First-principles data

DFT-PBEsol predicts that Ta,N-codoped polar orthorhombic ZrO2 (Pca2₁) with Ta on 6.25% of cation sites and N on 3.12% of anion sites (zero stress, single Zr30Ta2O62N2 SQS, homogeneous polarization switching via Pbcm, O ions crossing the cation planes) (remark: the same calculation in r2SCAN+rVV10 missed its lab check; real films switch at far lower fields) has an Ec (intrinsic, max. path slope, forward) of 14.7 MV/cm and an ideal coercive field from the steepest point of the switching energy profile, backward of 14.5 MV/cm.

DFT-HSE06 predicts that aluminum substituting for tin paired with zinc substituting for tin in rutile tin dioxide (lowest formation energy configuration for each q) (remark: the supercell may bias an open shell's anisotropy; not checked against measurements) has a formation energy change ΔE_form at the VBM for defect charge -2 and a -1.5% hydrostatic change in cell volume of -93 meV, a formation energy change ΔE_form at the VBM for defect charge -2 and a +1.5% hydrostatic change in cell volume of 76 meV, an E_form(ε_biax = -2%) − E_form(ε_biax = 0), (001) plane, q = -2, EF = EV of -62 meV, an E_form(ε_biax = +2%) − E_form(ε_biax = 0), (001) plane, q = -2, EF = EV of -14 meV, a formation energy at -1% strain under [100] uniaxial stress relative to the unstrained crystal, charge state -2, energetically most favourable orientation, Fermi level at the valence band maximum of 1 meV and a formation energy at +1% strain under [100] uniaxial stress relative to the unstrained crystal, charge state -2, energetically most favourable orientation, Fermi level at the valence band maximum of 6 meV.

harmonic transition-state theory on RPBE//rev-vdW-DF2 gives *AlH2(CH3) → *AlH2 + *CH3 on the Al-terminated (100) facet of NiAl (remark: no saddle was found on the path) a log10 of the forward rate constant in s⁻¹ at 200 °C of 4.5, a log10 of the forward rate constant in s⁻¹ at 300 °C of 6.0, a log10 of the forward rate constant in s⁻¹ at 400 °C of 7.0, a log10 kb (s⁻¹ per site, unit coverages) at 300 °C of 5.4 and a log₁₀ of the surface reaction probability per collision from the gas phase at 300 °C of 0.0.

HSE06-D3(BJ)//r2SCAN+rVV10 predicts that the etch step (*Si)2SiF2 + Br(g) → (*Si)SiBrF2 + *Si• (Br• breaking the Si-Si back bond; once the site has reacted with 1 F2) on dimer-reconstructed Si(100)-(2×1) surface with each dimer atom capped by one F (1.18 nm² supercell) (remark: not checked against measurements; the path was followed in a higher electronic state; without the halogen atom's spin-orbit coupling) has a reaction energy from the separated reactants to the product of -1.41 eV.

DFT-HSE06 gives an In vacancy near the interface of HfO2 on In-terminated InAs(001) (6.7 Å into the InAs from interface 2, the lower cation-terminated (001) face of InAs against HfO2, at a site bonded to 4 As) (remark: one site in one model; one charge is only metastable; the defect moves or rebonds away from this site; a broken-symmetry spin state; this method missed its lab check) a (0/-1) charge transition level above the VBM of InAs of 0.73 eV, an E_CBM(InAs) − ε(0/-1) of -0.49 eV, a (0/-1) charge transition level above the a-HfO2 VBM of 2.81 eV and a trap level (0/-1) below EC of a-HfO2 of 2.74 eV.

DFT-HSE06 gives scandium substituting for cerium in ceria (CeO2) (spin magnetic moments of 3 and 2 μB in charge states +2 and +1, respectively) (remark: the same atoms are lower as another defect; the host itself traps this carrier about as well) a (2+/+) charge transition level above the VBM of 0.64 eV and a (2+/+) charge transition level below the CBM of 2.98 eV.

DD-PBE0 on HSE06 geometries gives Cd on Si's site in alpha-quartz SiO2 (P3221) (charge +2, spin 2, about C2 symmetry, nucleus: Si with 4 O at 1.58 to 1.68 Å, 1.68 Å from the atom with the most spin, mean of 4 alike) (remark: a lower, rearranged state exists; the ground state is unsure; the isotropic part lacks core polarization) a ²⁹Si Fermi contact term of 8.62 MHz and a ²⁹Si anisotropic HFCC A_aniso (A∥ = A_iso + 2A_aniso) of -0.24 MHz.

transition-state theory with Eckart tunneling on ωB97M-V//ωB97X-D3(BJ) predicts that the gas-phase protolysis Ru(Me-amd)2(CO)2 + H2O2 → Ru(Me-amd)(OOH)(CO)2 + HMe-amd (HMe-amd: N,N'-dimethylacetamidine, Me-amd: N,N'-dimethylacetamidinate) (remark: this method missed its lab check on rates) has a base-10 logarithm of the high-pressure-limit probability of reaction per collision at 100 °C of -9.8, a base-10 logarithm of the high-pressure-limit probability of reaction per collision at 200 °C of -9.0, a base-10 logarithm of the high-pressure-limit probability of reaction per collision at 300 °C of -8.4 and a base-10 logarithm of the high-pressure-limit probability of reaction per collision at 400 °C of -7.9.

TASK predicts that interstitial O near the interface of amorphous HfO2 on amorphous SiO2 (1.3 Å into the amorphous HfO2 from interface 1, bonded to 3 Hf at charge +1, bonded to 1 Hf + 1 Si at charge -2) (remark: one site in one model; a metastable level in HSE06; the glass itself may hold the carrier; includes a wider rearrangement of the stack; not converged with the cell's size; its depth differs with its charge; the same calculation in HSE06 missed its lab check) has a (-1/-2) charge transition level above the a-HfO2 VBM of 0.59 eV.

ωB97M-V/SMD//B3LYP-D4 with no outer waters predicts that the aqueous conversion of [Fe(C2H3O2)2(H2O)4] (octahedral, quintet, ligand bound by 2 carboxyl O) to [Fe(C2H3O2)2(H2O)2] (octahedral, quintet, ligand bound by 4 carboxyl O) (balanced by liquid water; ligand, in any protonation state: acetate) (remark: not checked against measurements) has a ΔG° at 25 °C of -4.5 kJ/mol.

r2SCAN+rVV10 predicts that the reaction Ga* + 3 F* + 3 SiI4(g) → GaI3(g) + 3 SiFI3(g) at the added Ga atom (originally bonded to 6 F) on GaF3 (01-12) with one GaF3 unit added (2.01 nm² supercell) (remark: this method missed its lab check on which materials etch) has an overall reaction energy, normalised to the number of atoms removed of -0.44 eV.

r2SCAN on r2SCAN+rVV10 geometries predicts that a C atom (in CH3; bonded to 3 H, and to O of the surface) of reacted GaMe3 (split into C2H6Ga (on O) and CH3O (with O from the slab, with no bond to the surface)) on clean Cu2O(111) (coverage = 0.81/nm2) (remark: another termination may be more stable; the surface is metastable, as it has a lower form; includes a rearrangement of the slab; other products may be lower; less sure, as electrons probably drifted into a level that the hole pulls down) has a Bader charge on core-ionised C, counting the hole's positive charge of -0.59 e and a Bader electron gain ΔN of the adsorbate in response to core ionization (overestimates the transferred charge) of 0.62.